Formula; Symmetry; Method; Result
As3 Sb2 Sc6 Te1; C2/m, monoclinic; r²SCAN; "single-crystal elastic constant C11 174 GPa; single-crystal elastic constant C12 32.9 GPa; single-crystal elastic constant C13 35.0 GPa; single-crystal elastic constant C22 144 GPa; single-crystal elastic constant C23 63.9 GPa; single-crystal elastic constant C33 143 GPa"
Au4 Ba3 Ga4; Immm, orthorhombic; r²SCAN; "single-crystal elastic constant C44 15.7 GPa; single-crystal elastic constant C55 19.3 GPa; single-crystal elastic constant C66 13.4 GPa"
chloroform; Pnma, orthorhombic; r2SCAN+rVV10; "single-crystal elastic constant C44 6.9 GPa; single-crystal elastic constant C55 5.8 GPa; single-crystal elastic constant C66 3.9 GPa"
Al3 Cu2 Pd1 Sc2 Zr1; Amm2, orthorhombic; r²SCAN; "single-crystal elastic constant C44 49.8 GPa; single-crystal elastic constant C55 79.4 GPa; single-crystal elastic constant C66 76.9 GPa"
Al1 Rh2 Y2; Immm, orthorhombic; r²SCAN; "single-crystal elastic constant C44 15.3 GPa; single-crystal elastic constant C55 29.0 GPa; single-crystal elastic constant C66 50.6 GPa"
SD-Li2PO2N; -; r²SCAN; "single-crystal elastic constant C44 86.0 GPa; single-crystal elastic constant C55 54.5 GPa; single-crystal elastic constant C66 39.6 GPa"
Au1 F10 Nb1; P-1, triclinic; r2SCAN+rVV10; "single-crystal elastic constant C44 5.7 GPa; single-crystal elastic constant C55 5.3 GPa; single-crystal elastic constant C66 10.2 GPa; single-crystal elastic constant C14 2.1 GPa; single-crystal elastic constant C15 0.3 GPa; single-crystal elastic constant C16 0.2 GPa"
As2 Cu2 Mn1 O8; P-1, triclinic; r2SCAN+U; "single-crystal elastic constant C44 46.5 GPa; single-crystal elastic constant C55 33.2 GPa; single-crystal elastic constant C66 52.6 GPa; single-crystal elastic constant C14 -1.2 GPa; single-crystal elastic constant C15 28.6 GPa; single-crystal elastic constant C16 10.9 GPa"